First-principles data

Crystal & Case & Functional & Remark & Change in standard Gibbs free energy at 25 °C [kJ mol⁻¹] \\
\hline
aqueous conversion of [Hg(C3H3O4)(OH)(H2O)2] (distorted seesaw, singlet, ligand bound by 1 carboxyl O, protonated at carboxyl O) to [Hg(C3H3O4)(OH)(H2O)] (T-shaped, singlet, ligand bound by 1 carboxyl O, protonated at carboxyl O) & balanced by liquid water; ligand, in any protonation state: malonate & LC-ωPBE-D3(BJ)/SMD//B3LYP-D4 with no outer waters & not checked against measurements & -10.4 \\
aqueous conversion of [WO2F2(OH)(H2O)]⁻ (distorted octahedral, singlet) to [WO2F2(OH)]⁻ (trigonal bipyramidal, singlet) & balanced by liquid water & LC-ωPBE-D3(BJ)/SMD//B3LYP-D4 with no outer waters & not checked against measurements & 1.1 \\
aqueous conversion of [Pb(C2H6O7P2)(H2O)3] (roughly square pyramidal, singlet, ligand bound by 2 phosphoryl O, protonated at alcohol O and phosphoryl O ×2) to [Pb(C2H6O7P2)(H2O)2] (seesaw, singlet, ligand bound by 2 phosphoryl O, protonated at alcohol O and phosphoryl O ×2) & balanced by liquid water; ligand, in any protonation state: 1-hydroxyethane-1,1-diphosphonate & LC-ωPBE-D3(BJ)/SMD//B3LYP-D4 with no outer waters & not checked against measurements & -10.6 \\
the aqueous conversion of [SrCl(OH)(H2O)5] (distorted pentagonal bipyramidal, singlet) to [SrCl(OH)(H2O)3] (trigonal bipyramidal, singlet) & balanced by liquid water & ωB97M-V/SMD//B3LYP-D4 with no outer waters & not checked against measurements & 18.4 \\
aqueous conversion of [Fe(C3H2O4)(OH)(H2O)3] (octahedral, sextet, ligand bound by 2 carboxyl O) to [Fe(C3H2O4)(OH)(H2O)2] (trigonal bipyramidal, sextet, ligand bound by 2 carboxyl O) & balanced by liquid water; ligand, in any protonation state: malonate & PBE0-D3(BJ)/SMD//B3LYP-D4 with no outer waters & not checked against measurements & -1.8 \\
aqueous conversion of [Ga(C4H3O6)(H2O)3] (octahedral, singlet, ligand bound by 1 alcohol O and 2 carboxyl O, protonated at alcohol O) to [Ga(C4H4O6)(OH)(H2O)3] (octahedral, singlet, ligand bound by 1 alcohol O and 1 carboxyl O, protonated at alcohol O and carboxyl O) & balanced by liquid water; ligand, in any protonation state: L-tartrate & r²SCAN-D4/SMD//B3LYP-D4 with no outer waters & not checked against measurements & 4.6 \\
aqueous conversion of [Ru(C2H7O7P2)(H2O)5]²⁺ (octahedral, doublet, ligand bound by 1 phosphoryl O, protonated at alcohol O and phosphoryl O ×3) to [Ru(C2H7O7P2)(H2O)4]²⁺ (octahedral, doublet, ligand bound by 1 alcohol OH and 1 phosphoryl O, protonated at coordinated alcohol O and phosphoryl O ×3) & balanced by liquid water; ligand, in any protonation state: 1-hydroxyethane-1,1-diphosphonate & r²SCAN-D4/SMD//B3LYP-D4 with no outer waters & not checked against measurements & 10.8 \\
aqueous conversion of [Ru(C6H4O2)(H2O)4] (octahedral, singlet, ligand bound by 2 phenolic O) to [Ru(C6H5O2)(OH)(H2O)4] (octahedral, singlet, ligand bound by 1 phenolic O, protonated at phenolic O) & balanced by liquid water; ligand, in any protonation state: catecholate & LC-ωPBE-D3(BJ)/SMD//B3LYP-D4 with no outer waters & not checked against measurements & 32.9 \\
the aqueous conversion of [Ce(C10H12N2O8)(H2O)2]⁻ (distorted dodecahedral, doublet, ligand bound by 2 amine N and 4 carboxyl O) to [Ce(C10H12N2O8)]⁻ (octahedral, doublet, ligand bound by 2 amine N and 4 carboxyl O) & balanced by liquid water; ligand, in any protonation state: ethylenediaminetetraacetate & ωB97M-V/SMD//B3LYP-D4 with no outer waters & not checked against measurements & 12.4 \\
aqueous conversion of [CuF(H2O)5]⁺ (octahedral, doublet) to [CuF(H2O)4]⁺ (square pyramidal, doublet) & balanced by liquid water & LC-ωPBE-D3(BJ)/SMD//B3LYP-D4 with no outer waters & not checked against measurements & -4.0 \\
aqueous conversion of [Cu(C3H2O4)(OH)(H2O)2]⁻ (square pyramidal, doublet, ligand bound by 2 carboxyl O) to [Cu(C3H2O4)(OH)(H2O)3]⁻ (square pyramidal, doublet, ligand bound by 1 carboxyl O) & balanced by liquid water; ligand, in any protonation state: malonate & LC-ωPBE-D3(BJ)/SMD//B3LYP-D4 with no outer waters & not checked against measurements & 33.0 \\
aqueous conversion of [Bi(H2O2)(OH)(H2O)4]²⁺ (pentagonal pyramidal, singlet, ligand bound by 1 OH, protonated at O and coordinated O) to [Bi(HO2)(H2O)6]²⁺ (pentagonal bipyramidal, singlet, ligand bound by 1 O, protonated at O) & balanced by liquid water; ligand, in any protonation state: peroxide & ωB97M-V/SMD//B3LYP-D4 with 12 explicit outer waters and a learned potential's vibrations & not checked against measurements; unsure by about 10 kJ/mol & 13.0 \\
aqueous conversion of [Ni(C6H4O2)(OH)(H2O)3]⁻ (octahedral, triplet, ligand bound by 2 phenolic O) to [Ni(C6H4O2)(OH)(H2O)]⁻ (tetrahedral, triplet, ligand bound by 2 phenolic O) & balanced by liquid water; ligand, in any protonation state: catecholate & r²SCAN-D4/SMD//B3LYP-D4 with no outer waters & not checked against measurements & 14.3 \\
aqueous conversion of [Sn(OH)(H2O)5]³⁺ (octahedral, singlet) to [Sn(OH)(H2O)6]³⁺ (pentagonal bipyramidal, singlet) & balanced by liquid water & ωB97M-V/SMD//B3LYP-D4 with 12 explicit outer waters and a learned potential's vibrations & not checked against measurements; unsure by about 10 kJ/mol & 47.0 \\
aqueous conversion of [AlF4(H2O)2]⁻ (octahedral, singlet) to [AlF4]⁻ (tetrahedral, singlet) & balanced by liquid water & r²SCAN-D4/SMD//B3LYP-D4 with no outer waters & not checked against measurements & -29.4 \\
aqueous conversion of [Mn(C3H4N2)(OH)(H2O)4]⁺ (octahedral, sextet, ligand bound by 1 ring N, protonated at ring N) to [Mn(C3H4N2)(OH)(H2O)3]⁺ (trigonal bipyramidal, sextet, ligand bound by 1 ring N, protonated at ring N) & balanced by liquid water; ligand, in any protonation state: pyrazole & PBE0-D3(BJ)/SMD//B3LYP-D4 with no outer waters & not checked against measurements & 0.9 \\